Calculated properties

HSE06 hybrid DFT gives tetragonal Ca$_{2}$IClF$_{2}$ [No. 99] a calculated minimum direct energy gap of 5.37 eV, a calculated E$_{g}$ (with SOC) of 5.02 eV and a calculated direct gap E$_{g}$,dir with spin-orbit coupling included of 5.02 eV. HSE06 hybrid DFT predicts that monoclinic Rb$_{6}$AuH$_{2}$Cl$_{3}$ [No. 12] has a calculated minimum direct energy gap of 3.87 eV, a calculated E$_{g}$ (with SOC) of 3.73 eV and a calculated direct gap E$_{g}$,dir with spin-orbit coupling included of 3.76 eV.